DFT results

Compound & System & Theory & Remark & Contact hyperfine coupling to the Zn-67 nucleus [MHz] & Smallest-magnitude principal component of the zinc-67 hyperfine interaction [MHz] & ⁶⁷Zn hyperfine tensor eigenvalue of second-largest magnitude [MHz] & Zinc-67 principal hyperfine parameter A of largest magnitude [MHz] \\
\hline
indium zinc oxide (amorphous, 1 In per 2 Zn) & Zn atom (neighbours O at 2.00, 2.01, 2.03, 2.31, 2.33 and 2.45 Å; nearest metal Zn at 2.81 Å; 4.63 Å from the defect) at an O vacancy (charge +1; the missing O was bonded to 2 In and 1 Zn; nearest metals Zn at 1.7 Å, In at 1.8 Å, In at 2.3 Å, In at 3.3 Å and Zn at 3.6 Å) & HSE06 on r2SCAN geometries & not checked against measurements; a learned potential made the glass; the isotropic part lacks core polarization; this form is never the stable one in HSE06 & 5.0 & 4.6 & 4.7 & 5.7 \\
amorphous multicomponent oxide with In, Ga and Zn cations in a mole ratio of 1:3:6 & Zn atom (neighbours O at 1.88, 1.97 and 1.99 Å; nearest metal Zn at 2.84 Å; 2.11 Å from the defect) at an O vacancy (charge +1; the missing O was bonded to 4 Zn; nearest metals Zn at 1.8 Å, Zn at 2.1 Å, Zn at 2.7 Å, Zn at 2.8 Å and Ga at 3.5 Å) & LAK on r2SCAN geometries & not checked against measurements; a learned potential made the glass; the isotropic part lacks core polarization; this form is never the stable one in HSE06 & 205 & 193 & 196 & 225 \\
gallium zinc oxide (amorphous, 1 Ga per 2 Zn) & Zn atom (neighbours O at 1.94, 1.95, 1.97 and 1.99 Å; nearest metal Ga at 2.83 Å; 2.58 Å from the defect) at interstitial H (charge 0; as H on metal; nearest metals Zn at 1.8 Å, Zn at 1.8 Å, Zn at 2.0 Å, Zn at 2.6 Å and Ga at 2.8 Å) & r²SCAN & a learned potential made the glass; the structure isn't a minimum in HSE06; the isotropic part lacks core polarization; this form is never the stable one in HSE06 & -7.6 & -7.2 & -7.5 & -8.1 \\
gallium zinc oxide (amorphous, 1 Ga per 1 Zn) & Zn atom (neighbours O at 1.86, 1.87 and 2.02 Å; nearest metal Zn at 2.79 Å; 1.94 Å from the defect) at an O vacancy (charge +1; the missing O was bonded to 1 Ga and 2 Zn; nearest metals Ga at 1.6 Å, Zn at 1.9 Å, Zn at 1.9 Å, Zn at 3.4 Å and Zn at 3.5 Å) & LAK on r2SCAN geometries & not checked against measurements; a learned potential made the glass; the isotropic part lacks core polarization; this form is never the stable one in HSE06 & 29.2 & 21.2 & 26.3 & 40.0 \\
amorphous Ga-Zn oxide (Ga:Zn = 1:5) & Zn atom (neighbours O at 1.84, 1.85 and 1.93 Å; nearest metal Zn at 2.78 Å; 4.46 Å from the defect) at an O vacancy (charge +1; the missing O was bonded to 5 Zn; nearest metals Zn at 2.2 Å, Zn at 2.2 Å, Zn at 2.3 Å, Zn at 2.4 Å and Zn at 2.7 Å) & r²SCAN & not checked against measurements; a learned potential made the glass; it may ionize in a larger cell; the isotropic part lacks core polarization; this form is never the stable one in HSE06 & 13.9 & 12.7 & 13.8 & 15.1 \\
amorphous In-Ga-Zn oxide (In:Ga:Zn = 2:1:1) & Zn atom (neighbours O at 1.94, 1.95, 2.05 and 2.27 Å; H at 1.67 Å; nearest metal In at 2.99 Å; 1.67 Å from the defect) at an O vacancy holding two H (charge +1; as two H on metals; the missing O was bonded to 1 In, 1 Ga and 2 Zn; nearest metals In at 1.8 Å, Zn at 2.2 Å, Zn at 2.2 Å, Ga at 2.3 Å and Zn at 3.5 Å) & LAK on r2SCAN geometries & a learned potential made the glass; the structure isn't a minimum in HSE06; the isotropic part lacks core polarization; this form is never the stable one in HSE06 & -56.4 & -45.3 & -48.4 & -75.5 \\
amorphous InGaZnO4 & Zn atom (neighbours O at 1.90, 2.02, 2.04 and 2.32 Å; H at 1.78 Å; nearest metal Zn at 2.93 Å; 1.78 Å from the defect) at an O vacancy holding two H (charge +1; as two H on metals; the missing O was bonded to 2 In, 1 Ga and 1 Zn; nearest metals Ga at 2.1 Å, In at 2.2 Å, Zn at 2.3 Å, In at 2.5 Å and Zn at 3.2 Å) & r²SCAN & a learned potential made the glass; the structure isn't a minimum in HSE06; the isotropic part lacks core polarization; this form is never the stable one in HSE06 & -34.0 & -19.0 & -36.5 & -46.5 \\
amorphous In-Ga-Zn oxide (In:Ga:Zn = 1:1:2) & Zn atom (neighbours O at 1.93, 1.94, 1.97 and 2.33 Å; nearest metal Zn at 2.59 Å; 2.06 Å from the defect) at an O vacancy (charge +1; the missing O was bonded to 1 Ga and 3 Zn; nearest metals Ga at 1.8 Å, Zn at 2.1 Å, Zn at 2.2 Å, Zn at 2.2 Å and In at 2.9 Å) & HSE06 on r2SCAN geometries & not checked against measurements; a learned potential made the glass; it may ionize in a larger cell; the isotropic part lacks core polarization; this form is never the stable one in HSE06 & 51.2 & 47.9 & 48.5 & 57.1 \\
amorphous In-Ga-Zn oxide (In:Ga:Zn = 1:3:2) & Zn atom (neighbours O at 1.91, 1.99, 2.04 and 2.15 Å; H at 1.71 Å; nearest metal Ga at 2.98 Å; 1.71 Å from the defect) at interstitial H (charge 0; as H on metal; nearest metals Zn at 1.7 Å, Zn at 1.9 Å, Zn at 2.7 Å, In at 2.8 Å and Zn at 2.8 Å) & r²SCAN & a learned potential made the glass; the isotropic part lacks core polarization; this form is never the stable one in HSE06 & -2.9 & -11.1 & -15.7 & 18.2 \\
amorphous multicomponent oxide with In, Ga and Zn cations in a mole ratio of 2:1:2 & Zn atom (neighbours O at 1.90, 1.90 and 1.90 Å; H at 1.82 Å; nearest metal Zn at 3.02 Å; 1.82 Å from the defect) at interstitial H (charge 0; as H on metal; nearest metals Zn at 1.7 Å, Zn at 1.8 Å, In at 2.9 Å, In at 3.3 Å and In at 3.5 Å) & r²SCAN & a learned potential made the glass; the structure isn't a minimum in HSE06; the isotropic part lacks core polarization; this form is never the stable one in HSE06 & -21.7 & -7.1 & -27.2 & -30.7 \\
amorphous multicomponent oxide with In, Ga and Zn cations in a mole ratio of 1:1:4 & Zn atom (neighbours O at 1.99, 2.01, 2.11, 2.12 and 2.30 Å; nearest metal Zn at 3.00 Å; 3.66 Å from the defect) at interstitial H (charge 0; as H on metal; nearest metals Zn at 1.7 Å, Zn at 1.8 Å, Ga at 3.1 Å, Ga at 3.2 Å and Zn at 3.7 Å) & r²SCAN & a learned potential made the glass; the structure isn't a minimum in HSE06; the isotropic part lacks core polarization; this form is never the stable one in HSE06 & -6.0 & -4.7 & -6.2 & -7.1 \\
amorphous In-Zn oxide (In:Zn = 1:1) & Zn atom (neighbours O at 1.97, 2.02 and 2.03 Å; nearest metal Zn at 2.79 Å; 1.73 Å from the defect) with the most spin in its sphere at an O vacancy (charge +1; the missing O was bonded to 1 In and 2 Zn; nearest metals Zn at 1.7 Å, Zn at 2.0 Å, In at 2.4 Å, In at 3.4 Å and Zn at 3.6 Å) & r²SCAN & not checked against measurements; a learned potential made the glass; the structure isn't a minimum in HSE06; it may ionize in a larger cell; the isotropic part lacks core polarization; this form is never the stable one in HSE06 & 377 & 367 & 367 & 397 \\
amorphous In-Zn oxide (In:Zn = 1:3) & Zn atom (neighbours O at 1.93, 1.93, 1.99 and 2.04 Å; nearest metal Zn at 2.69 Å; 2.54 Å from the defect) at interstitial H (charge 0; as H on metal; nearest metals Zn at 1.7 Å, Zn at 2.1 Å, Zn at 2.5 Å, Zn at 2.8 Å and Zn at 3.1 Å) & r²SCAN & a learned potential made the glass; the structure isn't a minimum in HSE06; the isotropic part lacks core polarization; this form is never the stable one in HSE06 & -8.7 & -7.8 & -8.7 & -9.8 \\
amorphous multicomponent oxide with In, Ga and Zn cations in a mole ratio of 1:2:1 & Zn atom (neighbours O at 1.92, 1.94, 1.97 and 2.02 Å; nearest metal Zn at 2.93 Å; 4.67 Å from the defect) at an O vacancy (charge +1; the missing O was bonded to 3 Ga; nearest metals Ga at 1.7 Å, Ga at 2.7 Å, Ga at 3.2 Å, Zn at 3.3 Å and Zn at 3.4 Å) & LAK on r2SCAN geometries & not checked against measurements; a learned potential made the glass; the isotropic part lacks core polarization; this form is never the stable one in HSE06 & 14.7 & 14.0 & 14.1 & 16.1 \\
amorphous Ga-Zn oxide (Ga:Zn = 5:1) & Zn atom (neighbours O at 1.86, 1.89 and 1.91 Å; nearest metal Zn at 2.89 Å; 1.98 Å from the defect) at an O vacancy (charge +1; the missing O was bonded to 2 Ga and 2 Zn; nearest metals Ga at 1.8 Å, Zn at 2.0 Å, Zn at 2.2 Å, Ga at 2.3 Å and Ga at 3.2 Å) & HSE06 on r2SCAN geometries & not checked against measurements; a learned potential made the glass; the isotropic part lacks core polarization; this form is never the stable one in HSE06 & 19.7 & 13.5 & 16.1 & 29.4 \\
gallium zinc oxide (amorphous, 2 Ga per 1 Zn) & Zn atom (neighbours O at 1.88, 1.92, 2.00 and 2.12 Å; nearest metal Ga at 2.81 Å; 7.08 Å from the defect) at an O vacancy holding one H (charge 0; as H on metal; the missing O was bonded to 2 Ga and 1 Zn; nearest metals Zn at 1.8 Å, Ga at 1.8 Å, Ga at 2.4 Å, Ga at 3.0 Å and Ga at 3.3 Å) & LAK on r2SCAN geometries & not checked against measurements; a learned potential made the glass; the isotropic part lacks core polarization; this form is never the stable one in HSE06 & 17.4 & 16.7 & 16.8 & 18.7 \\